At the GGA-PBEsol level, tetragonal Pt$_7$Rh (P4/mmm) shows a heat of formation of 0.03 eV atom⁻¹.
According to GGA-PBE, monoclinic IrCu$_5$ (C2/m) (remark: doubtful: it includes the strain energy of another functional's geometry) has a heat of formation of 0.07 eV atom⁻¹.
According to LAK, orthorhombic Cs$_2$CoSiO$_4$ (Cmc2$_1$) (spins ferromagnetic) (remark: doubtful: it includes the strain energy of another functional's geometry) has a heat of formation of -2.27 eV atom⁻¹.
According to r²SCAN, palmierite-type Ba$_3$P$_2$O$_8$ (remark: doubtful: it includes the strain energy of another functional's geometry) has a heat of formation of -3.17 eV atom⁻¹. When Ba3P2O8 (R-3m) is measured, the formation enthalpy is -4174 kJ/mol, or -3.328 eV/atom (298.15 K).